DFT results

| formula | space group | case | functional | remark | result | measured |
|---|---|---|---|---|---|---|
| hexagonal Ti2CAs | P63/mmc, no. 194 | Al_As, 25% Al | OFR2 | - | density of states within about 0.4 eV of the Fermi level 0.517 states/eV per atom | - |
| tetragonal Sr2Pt3Ga4Sn | P-4m2, no. 115 | neutral Vac_Ga (site 1 of 3), 30-atom cell | optB88-vdW | - | density of states within about 0.4 eV of the Fermi level 0.444 states/eV per atom | - |
| orthorhombic MgSc6Cu5 | Cmmm, no. 65 | neutral Sc_Cu (site 3 of 3), 36-atom cell | r²SCAN | - | density of states within about 0.4 eV of the Fermi level 0.824 states/eV per atom | - |
| Sc4CS3 | I4/mmm | - | r²SCAN+rVV10 | - | density of states within about 0.4 eV of the Fermi level 0.333 states/eV per atom | - |
| Sc4Pd2AgIn | R-3m | neutral H interstitial, 32-atom cell | PBEsol | - | density of states within about 0.4 eV of the Fermi level 0.790 states/eV per atom | - |
| tetragonal Mg2Pt9Sb | P4/mmm, no. 123 | neutral Vac_Pt (site 2 of 4), 24-atom cell | PBEsol | - | density of states within about 0.4 eV of the Fermi level 0.604 states/eV per atom | - |
| tetragonal MoCo3 | I4/mmm, no. 139 | neutral Vac_Mo, 32-atom cell | r²SCAN | - | density of states within about 0.4 eV of the Fermi level 0.914 states/eV per atom; spin polarisation near the Fermi level -37.13 %; net spin moment of the cell 25.58 μB; largest spin moment on one atom 1.760 μB | - |
| tetragonal HfZr2Ag | P4/mmm, no. 123 | - | LDA | - | density of states within about 0.4 eV of the Fermi level 0.869 states/eV per atom | - |
| triclinic V3S5 | P1, no. 1 | neutral Va_S (site 6 of 10), 32-atom cell | r²SCAN | doubtful | density of states within about 0.4 eV of the Fermi level 0.399 states/eV per atom; spin polarisation near the Fermi level 20.86 %; net spin moment of the cell 10.05 μB; largest spin moment on one atom 2.051 μB | - |
| ScHfIrCu | F-43m | Mo substituting for Hf, 1 in 8 | HSEsol | - | density of states within about 0.4 eV of the Fermi level 0.489 states/eV per atom | - |
| hexagonal TaGe2 (tantalum digermanide) | P6222, no. 180 | - | PBEsol | - | density of states within about 0.4 eV of the Fermi level 0.326 states/eV per atom | - |
| orthorhombic MgIrLi2 | Fmmm, no. 69 | - | TM | - | density of states within about 0.4 eV of the Fermi level 0.423 states/eV per atom | - |
| tetragonal Mg6LaCu2 | P4/mmm, no. 123 | Ca_Mg (site 2 of 3), 1 in 24 | BLYP | - | density of states within about 0.4 eV of the Fermi level 0.569 states/eV per atom | - |
| Ca2Pd3Si | R-3m | Ge substituting for Si, 1 in 4 | MS-PBEl | - | density of states within about 0.4 eV of the Fermi level 0.350 states/eV per atom | - |
| Ca4RhPd3 | P4/mmm | neutral Pd vacancy (site 3 of 3), 32-atom cell | PBEsol | - | density of states within about 0.4 eV of the Fermi level 0.404 states/eV per atom | - |
| tetragonal Au4GaSnSb2 | I4/mmm, no. 139 | neutral Sb_Au (next to 1 Ga, 4 Sb and 1 Sn), 32-atom cell | r²SCAN | - | density of states within about 0.4 eV of the Fermi level 0.404 states/eV per atom | - |
| cubic ScZrCoZn | F-43m, no. 216 | Ta_Sc, 1 in 8 | r²SCAN | - | density of states within about 0.4 eV of the Fermi level 0.582 states/eV per atom; spin polarisation near the Fermi level 27.21 %; net spin moment of the cell 5.974 μB; largest spin moment on one atom 1.665 μB | - |
| hexagonal Ti2MoAlC2 | P63mc, no. 186 | - | r²SCAN+SOC | - | density of states within about 0.4 eV of the Fermi level 0.340 states/eV per atom | - |
| MgVGaO4 | Imma | Ni substituting for V, 1 in 4 | PBEsol | - | density of states within about 0.4 eV of the Fermi level 0.328 states/eV per atom; spin polarisation near the Fermi level 87.28 %; net spin moment of the cell 6.995 μB; largest spin moment on one atom 1.524 μB | - |
| HfTi4N4 | I4/m | neutral Ti vacancy, 36-atom cell | WC | - | density of states within about 0.4 eV of the Fermi level 0.417 states/eV per atom | - |
| Hf2Cr3Si | P63/mmc | Ge substituting for Si, 25% Ge | PBEsol | - | density of states within about 0.4 eV of the Fermi level 0.904 states/eV per atom | - |
| CsUCuSe3 | Cmcm | - | HSE06 | - | density of states within about 0.4 eV of the Fermi level 0.000 states/eV per atom; largest spin moment on one atom 1.936 μB | - |
| L12-ordered CrPt3 | - | - | HSE12s | - | density of states within about 0.4 eV of the Fermi level 0.939 states/eV per atom; spin polarisation near the Fermi level 38.40 %; largest spin moment on one atom 3.712 μB | ordered moment = 2.22 μB (for Cr, 300 K, ordered alloy) |
| cubic Mg2YAg | F-43m, no. 216 | neutral Y_Mg (next to 4 Mg and 4 Y), 32-atom cell | HSE12s | - | density of states within about 0.4 eV of the Fermi level 0.454 states/eV per atom | - |
| monoclinic Ti10PdSb5 | C2, no. 5 | - | r²SCAN+D3(BJ)-ATM | - | density of states within about 0.4 eV of the Fermi level 0.842 states/eV per atom | - |
| hexagonal BaFe2Al9 | P6/mmm, no. 191 | neutral B_i, 24-atom cell | PBEsol | - | density of states within about 0.4 eV of the Fermi level 0.353 states/eV per atom | - |
| orthorhombic Nb12InSb3 | Pmmm, no. 47 | neutral C_i, 32-atom cell | PBEsol | doubtful: the average over energy may be far from the value at the Fermi level itself, and can even change the other way | density of states within about 0.4 eV of the Fermi level 0.711 states/eV per atom | - |
| cubic RhCo2 | Fd-3m, no. 227 | neutral Vac_Rh, 24-atom cell | r²SCAN | - | density of states within about 0.4 eV of the Fermi level 0.781 states/eV per atom; spin polarisation near the Fermi level -67.59 %; net spin moment of the cell 37.57 μB; largest spin moment on one atom 2.091 μB | - |
| rhombohedral LaRh2CoGa4 | R-3m, no. 166 | - | N12 | - | density of states within about 0.4 eV of the Fermi level 0.510 states/eV per atom | - |
| trigonal TiTa3Mn8 | P3m1, no. 156 | - | PBEsol | - | density of states within about 0.4 eV of the Fermi level 1.397 states/eV per atom; spin polarisation near the Fermi level 0.31 %; largest spin moment on one atom 0.161 μB | - |
| TiTaGe | I4/mmm | neutral Ta vacancy, 30-atom cell | r²SCAN+SOC | - | density of states within about 0.4 eV of the Fermi level 0.649 states/eV per atom | - |
| BaRh2Ge2 | I4/mmm | As substituting for Ge, 25% As | r²SCAN+SOC | - | density of states within about 0.4 eV of the Fermi level 0.380 states/eV per atom | - |